Simulation summary

At the HSE06 + one-dimensional multiphonon theory level, La on Hf's site next to Zr on Hf's site in monoclinic HfO2 (P21/c) (net spin 1 μB at charge 0 and 0 μB at charge -1) (remark: the host also self-traps holes; from an extrapolated curve; near or past the s-wave limit, so it only shows fast capture; such values missed their lab check badly, and real capture can be far faster) shows a hole trapping cross-section at room temperature, direct multiphonon mechanism, trap charge -1 before capture of 5e-14 cm², a hole trapping cross-section at 150 K, direct multiphonon mechanism, trap charge -1 before capture of 8.9e-14 cm², a hole trapping cross-section at 450 K, direct multiphonon mechanism, trap charge -1 before capture of 3.5e-14 cm², a direct multiphonon rate coefficient for hole capture at room temperature into the defect with initial charge q = -1 of 3.3e-07 cm³/s and an E$_{a}$ of the hole-capture cross-section σ$_{p}$(T) around 300 K (initial charge state q = -1) of -0.02 eV. According to r2SCAN+rVV10, the band of the rock of CH3 bonded to C (mixed with the C-C stretch of CH3 bonded to C; N-C stretch of CH2 bonded to C and N; the 2nd highest in wavenumber of 3 such; one mode per cell) at the reacting site after the step O-H* + Hf(NEtMe)4 → O-Hf(NEtMe)3* + HNEtMe on Si(100)-(2×1):H,OH (one of each per dimer, OH at the same end of every dimer in a row) (simulation cell of 1.2 nm²) (remark: the product may have lower forms) has a wave number (harmonic) of 903 cm⁻¹ and a harmonic wavenumber with deuterium substituted for hydrogen of 733 cm⁻¹.